{"formula": "YP5", "sg": "P21/m", "case": "+3% uniaxial strain along [100], other dimensions held", "xc": "M06-2X", "calculated band gap [eV]": 2.74}
{"formula": "Y₄PdPtN₄", "sg": "Cmmm", "case": "at the lattice parameters of La₄PdPtN₄", "xc": "HSE06", "remark": "doubtful", "calculated band gap [eV]": 0.41}
{"formula": "Hf4MnPd3", "sg": "P4/mmm", "case": "on the lattice of Ti4MnPd3", "xc": "HISS", "calculated band gap [eV]": 0.00}
{"formula": "Os₂Au₅Si", "sg": "Pbam", "xc": "HSE06", "calculated band gap [eV]": 0.00}
{"formula": "V2Cu", "sg": "Fmmm", "xc": "HSE06", "calculated band gap [eV]": 0.00}
{"formula": "CuFeBr₂I₂", "sg": "P1", "case": "+2% (010) biaxial strain", "xc": "HSE06", "calculated band gap [eV]": 2.04}
{"formula": "Ti₂I₅Br", "sg": "Amm2", "case": "+2% (001) biaxial strain", "xc": "r²SCAN", "calculated band gap [eV]": 0.52}
{"formula": "TiGa₇", "sg": "Fm3̄m", "case": "-1% (001) biaxial strain", "xc": "r²SCAN", "calculated band gap [eV]": 0.00}
{"formula": "Hf2PdAs4", "sg": "P-4m2", "case": "+1.5% shear strain between [110] and [001]", "xc": "LDA", "calculated band gap [eV]": 0.00}
{"formula": "Ti₂WCo₆Ni₃", "sg": "R3m", "xc": "PBEsol", "calculated band gap [eV]": 0.00}
{"formula": "gamma-PbGe₄O₉", "case": "+3.6% [100] uniaxial strain", "xc": "HSEsol", "calculated band gap [eV]": 5.15}
{"formula": "ZnCd₂HgS₄", "sg": "I4̄2m", "xc": "HSE06", "calculated band gap [eV]": 1.86}
{"formula": "LaTaN₂O", "sg": "P3₂21", "xc": "AM05", "calculated band gap [eV]": 1.20, "observed": "LaTaN2O (perovskite): optical gap 2.0 eV (powder, from absorption onset wavelength, diffuse reflectance)"}
{"formula": "InSiO₃", "sg": "P3̄1m", "case": "at the lattice parameters of InGeO₃", "xc": "PBEsol", "calculated band gap [eV]": 1.17}
{"formula": "LiMgBN₂", "sg": "I4̄m2", "xc": "HSE06", "calculated band gap [eV]": 3.83}
{"formula": "AgCuHgGeTe₄", "sg": "I4̄", "case": "+1.6% [110] uniaxial strain", "xc": "LDA", "calculated band gap [eV]": 0.00}
{"formula": "CaLaY₂Te₄", "sg": "P2/m", "case": "+0.8% [001] uniaxial strain", "xc": "r2SCAN+SOC", "calculated band gap [eV]": 0.00}
{"formula": "C₂₆H₁₂S₈", "sg": "P1̄", "xc": "optB88-vdW", "calculated band gap [eV]": 1.42}
{"formula": "Hg₆Se₄TeS", "sg": "C222", "xc": "PBEsol", "calculated band gap [eV]": 0.00}
{"formula": "ZnIrF₆", "sg": "P3̄1c", "xc": "HSE06", "remark": "doubtful", "calculated band gap [eV]": 2.02}
{"formula": "Zn₄SiGe₃O₁₂", "sg": "Cm", "xc": "evGW0@r2SCAN", "calculated band gap [eV]": 5.87}
{"formula": "Ti₂Co₃Al", "sg": "P4/mmm", "case": "-0.75% (001) biaxial strain", "xc": "r²SCAN", "calculated band gap [eV]": 0.00}
{"formula": "Al₃N₂As", "sg": "Cmc2₁", "case": "+1.5% (001) biaxial strain", "xc": "GLLB-SC", "calculated band gap [eV]": 3.43}
{"formula": "Sn₂GeSe₆", "case": "atomically thin sheet, ε_biax = -1% in plane", "xc": "r²SCAN", "calculated band gap [eV]": 0.65}